Computed values

1. hexagonal Cr2W2CN3 (P-6m2), neutral C vacancy defect (Vac_C), 32-atom supercell, referenced to the pure elements: PET-OMat-S (machine-learned potential) defect formation enthalpy ΔH_f 1.1 eV
2. monoclinic Pb8S5Se3 (Pm), neutral Se vacancy defect (Vac_Se) (site 3 of 3), 32-atom supercell, referenced to the pure elements: hybrid DFT (HSE06) (remark: doubtful: it includes the strain energy of another functional's geometry) defect formation enthalpy ΔH_f 2.3 eV
3. tetragonal AlMg2NaS4 (I-42m), neutral antisite Mg on the Al sublattice (Mg_Al), 64-atom supercell, referenced to the pure elements: PBEsol+D3(BJ) (remark: doubtful: it includes the strain energy of another functional's geometry) defect formation enthalpy ΔH_f 1.9 eV
4. Pd12Au3Sb (P4/mmm), neutral Au vacancy (site 1 of 2), 32-atom cell, from the pure elements: r²SCAN+D3(BJ)-ATM defect formation enthalpy ΔH_f 1.8 eV
5. tetragonal Rh3Ru (I4/mmm), neutral antisite Ru on the Rh sublattice (Ru_Rh) (site 1 of 2), rhodium-rich, 32 atoms/cell: MS0 (remark: doubtful: it includes the strain energy of another functional's geometry) defect formation enthalpy ΔH_f -0.1 eV
6. SnPt3S4Se4 (P3m1), neutral Se vacancy (site 2 of 4), 36-atom cell, from the pure elements: r²SCAN+D3(BJ) defect formation enthalpy ΔH_f 2.0 eV
7. hexagonal MoW4TaN6 (P-6m2), neutral C at an interstitial site (C_i), 48-atom supercell, referenced to the pure elements: DFT (r2SCAN) (remark: doubtful) defect formation enthalpy ΔH_f 1.9 eV
8. tetragonal AuRh3Y4 (P4/mmm), neutral Y vacancy defect (Vac_Y) (14-fold site), 32-atom supercell, referenced to the pure elements: hybrid DFT (HSE06) (remark: doubtful: it includes the strain energy of another functional's geometry) defect formation enthalpy ΔH_f 3.2 eV
9. hexagonal Rh6HfSiP3 (P-6), neutral P vacancy defect (Vac_P), 33-atom supercell, referenced to the pure elements: MS-B86bl (remark: doubtful: it includes the strain energy of another functional's geometry) defect formation enthalpy ΔH_f 2.8 eV
10. ZrPtPdIn (F-43m), neutral Zr-on-Pt antisite, 32-atom cell, from the pure elements: r²SCAN+SOC (remark: doubtful: it includes the strain energy of another functional's geometry) defect formation enthalpy ΔH_f 2.4 eV
11. La3CrAl3Ge2 (P31m), neutral Cr-on-Al antisite, 27-atom cell, from the pure elements: hybrid DFT (HSE06) (remark: doubtful: it includes the strain energy of another functional's geometry) defect formation enthalpy ΔH_f 1.7 eV
12. tetragonal GaRh3La2Si4 (P-4m2), neutral Rh vacancy defect (Vac_Rh) (4-fold site), 30-atom supercell, referenced to the pure elements: DFT-PBEsol defect formation enthalpy ΔH_f 1.6 eV
13. ScSb3Se4Te2 (P1), neutral Te vacancy (site 1 of 2), 30-atom cell, from the pure elements: r²SCAN+rVV10 (remark: doubtful: it includes the strain energy of another functional's geometry) defect formation enthalpy ΔH_f 1.5 eV
14. orthorhombic Hg2Cd3S4Te (Imm2), neutral antisite Te on the Hg sublattice (Te_Hg) (next to 4 S), 30-atom supercell, referenced to the pure elements: SevenNet-l3i5 (machine-learned potential) defect formation enthalpy ΔH_f 1.3 eV
15. tetragonal AgNiMg2 (P4/mmm), neutral Ni vacancy defect (Vac_Ni), 32-atom supercell, referenced to the pure elements: MS1 (remark: doubtful: it includes the strain energy of another functional's geometry) defect formation enthalpy ΔH_f 0.4 eV
16. tetragonal WZrN (P4/nmm), neutral N self-interstitial (N_i), 24-atom supercell, referenced to the pure elements: DFT (r2SCAN) defect formation enthalpy ΔH_f -3.2 eV